Calculated properties

DFT-r2SCAN gives Co2SbAsSe2 (P2_1, no. 4) (lattice parameters set to Co2SbAsS2 values) a lowest optical phonon at the zone centre (negative if imaginary) of 122.0 cm⁻¹.